Calculated properties

formula; case; method; remark; r(N_ads–Ni_surf) [Å]; shortest N–Al bond length to the surface [Å]; longest N–Al bond length to the surface [Å]; height relative to the topmost heavy atom of the surface before adsorption [Å]
clean (110) surface of NiAl; N atom (bonded to 2 Ni and 3 Al of the surface) of adsorbed atomic N, coverage 1.08 per nm²; r²SCAN+rVV10; a bond of the surface opens; 1.86; 1.94; 2.29; 0.3